Calculated properties

rhombohedral PbUSn<sub>2</sub>S<sub>6</sub> (space group R3); r2SCAN+rVV10; per-atom electron population of the occupied Sn(5s) states: 1.8; Sn 5s-band center vs. VBM (occupied states): -5.17 eV; per-atom electron population of the occupied Sn(5p) states: 1.6; per-atom electron population of the occupied S(3p) states: 4.5; S 3p-band center vs. VBM (occupied states): -2.66 eV
orthorhombic V<sub>7</sub>C<sub>3</sub> (space group Pnma); r2SCAN; per-atom electron population of the occupied V(3d) states: 3.9; barycentre of the filled part of the V 3d band referenced to the Fermi energy: -2.05 eV; per-atom electron population of the occupied C(2p) states: 3.4; barycentre of the filled part of the C 2p band referenced to the Fermi energy: -4.38 eV
monoclinic C<sub>14</sub>H<sub>14</sub>CdN<sub>6</sub>O<sub>3</sub>S<sub>2</sub> (space group C2/c); r2SCAN+rVV10; per-atom electron population of the occupied N(2p) states: 3.9; N 2p-band center vs. VBM (occupied states): -4.39 eV; per-atom electron population of the occupied H(1s) states: 0.6; H 1s-band center vs. VBM (occupied states): -6.57 eV; per-atom electron population of the occupied S(3p) states: 4.4; S 3p-band center vs. VBM (occupied states): -1.86 eV
triclinic C<sub>12</sub>H<sub>12</sub>Br<sub>3</sub>N<sub>2</sub>Sb (space group P-1); r2SCAN+rVV10; per-atom electron population of the occupied N(2p) states: 3.5; N 2p-band center vs. VBM (occupied states): -5.25 eV; per-atom electron population of the occupied H(1s) states: 0.7; H 1s-band center vs. VBM (occupied states): -6.06 eV; per-atom electron population of the occupied C(2p) states: 2.8; C 2p-band center vs. VBM (occupied states): -5.32 eV